{"compound": "am-InGaZnO4", "system": "In atom (bonded to 5 O; to 6 O without the defect; 3.62 Å from the defect) at interstitial H (charge -1; as a hydroxyl; nearest metals Zn at 2.3 Å, In at 2.4 Å, Zn at 2.4 Å, Zn at 2.5 Å and Zn at 2.8 Å)", "method": "r²SCAN", "remark": "such values missed their lab check, which had only other elements; a learned potential made the glass; it may ionize in a larger cell; metals trap two of the electrons, and in HSE06 such forms are almost never as stable as charge +1; includes a lasting rearrangement of the glass", "C_Q(¹¹⁵In) [MHz]": -191, "η (EFG)": 0.72}